First-principles data

## W2OF8 (C2/m)
HSE06 results
calculated width of the largest electronic gap close to E_F: 5.069 eV
calculated electronic gap between occupied and empty levels: 1.066 eV

## LaAgZn2 (Fm-3m), (110) surface, 12.1 Å film
HISS results
N(E) within ~0.2 eV of E_F: 0.406 states/eV per atom

## Ca2C2At (C2/c)
PET-MAD-S 1.6 (machine-learned potential) results
bulk modulus: 34 GPa

## Ga5Al2Sb7 (P1), substitutional Si on the Ga site (SiGa) (site 1 of 3), 1 in 10
HSE06 results
remark: doubtful
ΔE_sub: 1.7 eV

## α-NiMoO4 (C2/m), substitutional Co on the Mo site (CoMo) (site 2 of 2), 1 in 4
r2SCAN+rVV10 results
calculated electronic gap between occupied and empty levels: 0.000 eV

## Ti7C2N5 (R-3m), substitutional P on the N site (PN) (site 3 of 3), 5% P
MS-B86bl results
N(E) within ~0.4 eV of E_F: 0.359 states/eV per atom

## MgSnF6 (R-3), (11-20)-oriented surface, 8.0 Å film
PET-MAD-S 1.6+D3(BJ) (machine-learned potential) results
surface energy γ: 1.0 J/m2

## WRu2Si (P4/mmm)
PBEsol results
c13: 240.5 GPa
c33: 447.4 GPa
c44: 164.0 GPa
VRH Poisson's ratio: 0.290
polycrystalline longitudinal sound velocity: 6.327 km/s
shear sound speed (polycrystalline): 3.442 km/s

## ordered Hf0.5Ti0.5C (R3m)
MACE-MPA-0 (machine-learned potential) results
E_form: -0.9 eV atom⁻¹

## TaCo (Cmcm), (010)-oriented surface, 12.4 Å film
r2SCAN results
mean nearest-neighbour distance: 2.491 Å
film thickness t from the outermost nuclear positions: 11.32 Å
shortest interatomic distance d_min: 2.333 Å

## BeZn2SSe2 (Imm2)
MACE-MPA-0 (machine-learned potential) results
mean atomic volume: 20 Å3/atom

## ordered NbW0.5Mo0.5Si4 (Cmm2), neutral Si vacancy (VSi) (next to 4 Nb, 5 Si and 1 W), 36-atom cell, from the pure elements
SG4 results
remark: doubtful: it includes the strain energy of another functional's geometry
E_form: 3.7 eV

## HgSnSe (P3m1), (11-20) surface, 6.2 Å film
r2SCAN results
ionisation energy: 4.8 eV

## NiAs-type CoSb, (11-20)-oriented surface, 9.6 Å film
r2SCAN+rVV10 results
N(E) within ~0.4 eV of E_F: 1.005 states/eV per atom

## ordered Ga0.75Al0.25Te0.25Se0.75 (P3m1), substitutional Br on the Te site (BrTe) (next to 3 Al), 1 in 6
rVV10 results
remark: doubtful
total spin magnetic moment of the cell: 0.500 μB
maximum site-projected spin moment: 0.034 μB

## ZrSe2 (P63mc), substitutional Sb on the Se site (SbSe) (site 2 of 2), 1 in 16
r2SCAN+rVV10 results
remark: doubtful
total spin magnetic moment of the cell: 0.445 μB
maximum site-projected spin moment: 0.106 μB

## TiSn3S8 (P-3m1), Br substituting for S (site 3 of 4), 1 in 24
rev-vdW-DF2 results
remark: doubtful: the moment doesn't fit the electron count, so bands are partly filled on this k-mesh
total spin magnetic moment of the cell: 0.608 μB
maximum site-projected spin moment: 0.074 μB

## rutile MoO2 (P42/mnm), (110) surface, 6.5 Å film
HSE06 results
net magnetic moment μ: 0.7 μB/atom

## Ag7AuAlGeSb (Cm)
r2SCAN results
E_form: 0.0 eV atom⁻¹

## SrRuP (P4/nmm)
r2SCAN+SOC results
N(E) within ~0.2 eV of E_F: 0.531 states/eV per atom

## SbAlO3 (R3m)
OFR2 results
mean atomic volume: 11 Å3/atom

## Pd3AuSn (C2/c), (001) surface, 4.6 Å film
OFR2 results
N(E) within ~0.2 eV of E_F: 0.407 states/eV per atom

## Nb (Im-3m), substitutional La (LaNb), 1 in 32
PBEsol results
N(E) within ~0.4 eV of E_F: 1.368 states/eV per atom

## ordered Sn0.5Ge0.5SeS (P1)
r2SCAN+D3(BJ) results
mean atomic volume: 28 Å3/atom